DFT results

Within PET-OMat-S (machine-learned potential), a (101̄0)-oriented Cu₅Ni surface (P3̄m1, trigonal) (slab thickness = 4.3 Å) is found to have a surface energy γ of 1.8 J/m2.
Within r2SCAN meta-GGA, the (100) surface of PdCuGa (I4mm) (6.2 Å film) is found to have a surface energy γ of 1.4 J/m2.
a (100)-oriented Ag₂Si₂Yb surface (I4/mmm, tetragonal) (slab thickness = 4.1 Å) was studied in DFT (PBEsol), where its surface energy γ equals 1.3 J/m2.
Within r2SCAN meta-GGA, a (101)-oriented Ag₃Cu₂ surface (P4/nmm, tetragonal) (slab thickness = 11.2 Å) is found to have a surface energy γ of 1.2 J/m2.
Within r2SCAN+SOC, the (100) surface of BaCuGe3 (I4mm) (9.0 Å film) is found to have a surface energy γ of 0.6 J/m2.
Within HISS, the (100) surface of Rb2AgAuH6 (I4/mmm) (11.7 Å film) (remark: doubtful: it includes the strain energy of another functional's geometry) is found to have a surface energy γ of 0.2 J/m2.
a (100)-oriented Al₂Cu₅Ga surface (I4/mmm, tetragonal) (slab thickness = 8.4 Å) was studied in DFT (PBEsol), where its surface energy γ equals 1.2 J/m2.
a (112̄0)-oriented AsNiPZr₂ surface (P6₃/mmc, hexagonal) (slab thickness = 5.7 Å) was studied in r2SCAN+rVV10, where its surface energy γ equals 2.1 J/m2.
Within r2SCAN+rVV10, a (010)-oriented BiFeO₆Pb₂ surface (C2/m, monoclinic) (slab thickness = 11.3 Å) (remark: not the ground state; doubtful: it includes the strain energy of another functional's geometry) is found to have a surface energy γ of 0.7 J/m2.
a (001)-oriented GeHf surface (Fm3̄m, cubic) (slab thickness = 21.5 Å) was studied in PET-MAD-S 1.6 (machine-learned potential), where its surface energy γ equals 1.0 J/m2.
Within PET-OMat-S (machine-learned potential), a (100)-oriented ordered ZrIn₀.₅Al₀.₅ surface (I4̄m2, tetragonal) (slab thickness = 4.1 Å) is found to have a surface energy γ of 1.4 J/m2.
a (101)-oriented BPt₂Rh₄Sc₂ surface (I4/mmm, tetragonal) (slab thickness = 18.4 Å) was studied in r2SCAN meta-GGA, where its surface energy γ equals 2.2 J/m2.
Within HSE06 hybrid DFT, the (11-20) surface of LaYCu2Si2 (P-3m1) (6.2 Å film) (remark: doubtful: it includes the strain energy of another functional's geometry) is found to have a surface energy γ of 1.6 J/m2.
The (001) surface of Mo3Pt2N (P4132) (5.1 Å film) was studied in MACE-MPA-0 (machine-learned potential), where its surface energy γ equals 2.5 J/m2.
a (101̄0)-oriented MgNi surface (P6₃/mmc, hexagonal) (slab thickness = 12.9 Å) was studied in r2SCAN meta-GGA, where its surface energy γ equals 1.5 J/m2.
a (101̄0)-oriented Cl₂INa surface (P6₃/mmc, hexagonal) (slab thickness = 15.2 Å) was studied in PET-MAD-S 1.6 (machine-learned potential), where its surface energy γ equals 0.1 J/m2.